First-principles data

1. monoclinic Ca₂Ti₂O₅Se₂ (No. 12): r2SCAN effective mass of holes in the b direction 1.2 m0, hole effective mass along the a axis 1.3 m0
2. hexagonal YPd₃Zn₂ (No. 194): r2SCAN Y 4d PDOS at E_F (states/eV/Y atom) 0.65, Pd 4d PDOS at E_F (states/eV/Pd atom) 0.17, Zn 3d PDOS at E_F (states/eV/Zn atom) 0.009
3. rhombohedral PbY₂I₂ (No. 166): r2SCAN+rVV10 EFG V_zz (Pb) 0.63 ×10²¹ V/m², Pb-site field-gradient asymmetry parameter 0.00, EFG V_zz (Y) 0.46 ×10²¹ V/m², Y-site field-gradient asymmetry parameter 0.00, EFG V_zz (I) -3.14 ×10²¹ V/m², I-site field-gradient asymmetry parameter 0.00
4. monoclinic NaLiTiS₃ (No. 11): r2SCAN electron mass parallel to the b-axis 0.68 m0, conduction-band effective mass at 18° from the c axis 5.7 m0, electron effective mass m* along a direction tilted 18° from the reciprocal axis a* 20 m0
5. Cs3KCd2Pb2 (Pm): r2SCAN valence-band separation E_v1 − E_v2 0.13 eV
6. orthorhombic Sc₄InSe₆ (No. 63): r2SCAN EFG V_zz (In) 9.64 ×10²¹ V/m², In-site field-gradient asymmetry parameter 0.19, In NQCC (absolute value) 180 MHz, highest In NQR frequency 29.9 MHz
7. triclinic C₂₀H₂₂Cl₂N₂O₆PdS₂ (No. 2): r2SCAN+rVV10 ΔE_hull 374 meV atom⁻¹, atomization energy per atom 4.62 eV/atom, theoretical density 1.83 g/cm^3
8. hexagonal ErCuAl (No. 189): r2SCAN worst-axis ρ_0λ 16.5 ×10⁻¹⁶ Ω m²
9. tetragonal Cs₃TiOF₅ (No. 107): r2SCAN ΔE_hull 0.0 meV atom⁻¹, atomization energy per atom 4.65 eV/atom, theoretical density 4.35 g/cm^3
10. orthorhombic Nb₅In (No. 65): r2SCAN ε_2 at 3 eV excluding the intraband (Drude) term 19, ε_2 at 5 eV excluding the intraband (Drude) term 13
11. monoclinic Li₂Sc₂TiS₆ (No. 12): r2SCAN + spin-orbit coupling r2SCAN band gap with spin-orbit coupling 1.08 eV
12. tetragonal Y₃Si₂ (No. 127): r2SCAN real relative permittivity (n² − k²) at 633 nm 6.4, imaginary part of the dielectric constant at a wavelength of 633 nm 16
13. trigonal CaMg₂AsP (No. 156): r2SCAN bulk elastic modulus 58 GPa
14. C30H44P2PtS2 (P-1): r2SCAN+rVV10 cohesive energy with SOC 4.53 eV/atom
15. tetragonal HoRh₂Ge₂ (No. 139): r2SCAN L* (CIELAB colour) 76, CIELAB red-green coordinate a* 1, CIE 1976 b* coordinate 7, chroma C* 7
16. cubic PuNi₄Cd (No. 216): r2SCAN magnitude of the Pu spin magnetic moment with spin-orbit coupling 4.14 μ_B, magnitude of the Ni spin magnetic moment with spin-orbit coupling 0.12 μ_B, total spin magnetization with SOC 0.00 μB per formula unit
17. rhombohedral HfCo₁₂B₆ (No. 166): r2SCAN electron occupation of the 5d subshell per hafnium atom 2.7, band center ε_5d − E_F of occupied Hf states -2.88 eV, electron occupation of the 3d subshell per cobalt atom 7.8, band center ε_3d − E_F of occupied Co states -2.44 eV, electron occupation of the 2p subshell per boron atom 2.7, band center ε_2p − E_F of occupied B states -4.62 eV
18. LiTlZrCl6 (P-31c): r2SCAN+rVV10 electron occupation of the 6s subshell per thallium atom 2.0, band center ε_6s − E_VBM of occupied Tl states -2.83 eV, electron occupation of the 6p subshell per thallium atom 0.7, electron occupation of the 4d subshell per zirconium atom 2.4, electron occupation of the 3p subshell per chlorine atom 5.4, band center ε_3p − E_VBM of occupied Cl states -2.16 eV
19. rhombohedral PbSn₂I₆ (No. 166): HSE06 computed lowest direct bandgap 2.46 eV, computed band gap with SOC 1.88 eV, computed min. direct gap (incl. SOC) 1.88 eV
20. tetragonal Zr₈Ta (No. 139): r2SCAN g(E_F) 1.44 per eV per atom
21. tetragonal Pd₂AgGa (No. 123): r2SCAN (remark: metallic, and in good metals electrons carry most of the heat) electronic heat conductivity λ_e at 300 K by the Wiedemann–Franz–Lorenz law 140 W/(m K), K/μ 3.15, longitudinal sound velocity v_L 4.40 km s⁻¹, v_t 2.08 km s⁻¹, average sound velocity 2.34 km s⁻¹, T_Debye 281 K, κ_L,min 0.78 W/(m K)
22. KGaH2 (Pnma): r2SCAN electron occupation of the 3p subshell per potassium atom 6.0, band center ε_3p − E_VBM of occupied K states -14.98 eV, electron occupation of the 4s subshell per gallium atom 1.0, band center ε_4s − E_VBM of occupied Ga states -7.17 eV, electron occupation of the 4p subshell per gallium atom 2.4, band center ε_4p − E_VBM of occupied Ga states -2.89 eV
23. triclinic C₁₆H₁₅ClN₄O₂ (No. 2): r2SCAN + spin-orbit coupling magnitude of the valence-band spin splitting 0.00 meV, linear-in-k valence-band spin-splitting parameter 0.00 eV Å, spin-orbit-induced spin splitting in the conduction band 0.00 meV, SOC-induced spin-splitting parameter α (conduction band) 0.00 eV Å
24. orthorhombic UTeSe (No. 62): r2SCAN+rVV10 EFG V_zz (Te) -7.66 ×10²¹ V/m², Te-site field-gradient asymmetry parameter 0.46, EFG V_zz (Se) -2.17 ×10²¹ V/m², Se-site field-gradient asymmetry parameter 0.93